compound	case	functional	remark	result
amorphous WO3 with 4.1 OH per nm² (a model of tungsten's native oxide)	reaction O-H* + HfCl4 → O-HfCl3* + HCl, 1.46 nm² cell	optB88-vdW//r²SCAN+rVV10	r2SCAN+rVV10 missed its lab check on barriers; one patch of a glass that a learned potential made	reaction barrier from the adsorbed state 0.43 eV; E$_{TS}$ − E(separated reactants) -0.79 eV
antipolar orthorhombic (Pbca) ZrO2 with Cd on 6.25% of the cation sites and compensating vacancies on 3.12% of the O sites	stress-free, one quasi-random Zr30Cd2O62 cell	LDA	not checked against measurements	shortest pseudocubic lattice parameter 4.980 Å; middle pseudocubic lattice parameter 5.066 Å; longest cell edge in the pseudocubic setting 5.219 Å